Simulation summary

Crystal, Case, Theory, Remark, ¹⁷O quadrupolar coupling constant C_Q [MHz], Quadrupolar asymmetry parameter η_Q
reduced-density amorphous InGaZnO4 (ρ = 4.75 g cm⁻³), "O atom (bonded to 2 In, 1 Ga and 1 Zn; 3.35 Å from the defect) at an O vacancy (charge 0; the missing O was bonded to 1 In and 2 Ga; nearest metals In at 1.6 Å, Ga at 1.6 Å, Ga at 2.5 Å, Ga at 3.3 Å and Ga at 3.6 Å)", r²SCAN, such values missed their lab check; a learned potential made the glass; includes a lasting rearrangement of the glass, 2.65, 0.13